Computed values

r²SCAN gives monoclinic Bi2Fe4SO8 in Pm, monoclinic (intermediate pair) (remark: not the ground state) a total spin magnetic moment of the cell of 40 μ_B, a largest atomic spin magnetic moment of 4.075 μ_B and an energy of the pair relative to the two isolated defects of -0.864 eV.
AM05 gives a neutral As vacancy (site 2 of 5) in Ga6Al2P3As5 in Pm (32-atom cell) (remark: doubtful) a total spin magnetic moment of the cell of 0.478 μ_B and a largest atomic spin magnetic moment of 0.085 μ_B.
r2SCAN0 predicts that a V(As)× center (site 2 of 5) in monoclinic Al6As5Sb in Pm, monoclinic (calculated in a cell of 24 atoms) (remark: doubtful: a missing or small moment may come from starting with too little spin, or none) has a total spin magnetic moment of the cell of 0.000 μ_B and a largest atomic spin magnetic moment of 0.000 μ_B.
LDA gives a Zr(In) center in chalcopyrite copper indium disulfide in I-42d, tetragonal (site fraction 1/8) (remark: doubtful) a total spin magnetic moment of the cell of 0.000 μ_B and a largest atomic spin magnetic moment of 0.000 μ_B.
r²SCAN gives a Zn(Ga) center in monoclinic lanthanum gallium nitride (La2GaN3) in C2/c, monoclinic (site fraction 1/4) a total spin magnetic moment of the cell of 1 μ_B and a largest atomic spin magnetic moment of 0.262 μ_B.
r²SCAN predicts that a Sb(Mg) center in tetragonal cesium magnesium hydride (Cs3MgH5) in I4/mcm, tetragonal (site fraction 1/4) has a total spin magnetic moment of the cell of 1.004 μ_B and a largest atomic spin magnetic moment of 0.176 μ_B.
r²SCAN gives a K(V) center in t-lanthanum orthovanadate (site fraction 1/6) a total spin magnetic moment of the cell of 4 μ_B and a largest atomic spin magnetic moment of 0.845 μ_B.
GGA-PBEsol predicts that a S(O) center in tetragonal cesium rubidium iridium oxide (CsRb2IrO4) in I-4m2, tetragonal (site fraction 1/16) has a total spin magnetic moment of the cell of 8 μ_B and a largest atomic spin magnetic moment of 0.741 μ_B.